Calculated properties

CsNa2FeO3 (space group Pmmn) was studied in PBE+U, where its a-axis lattice constant equals 6.248 Å, its unit-cell edge length b equals 6.576 Å and its unit-cell parameter c equals 6.278 Å.